Calculated properties

| Formula | Space group | Functional | Remark | Energy of mixing from Cs2PbSnBr6 and Cs2PbSnCl6 in the Fm-3m structure [meV/atom] |
|---|---|---|---|---|
| Br₄Cl₂Cs₂PbSn | I4/mmm | PET-MAD-S 1.6 (machine-learned potential) | doubtful: the cell and its end members may not have kept one structure | 1.660 |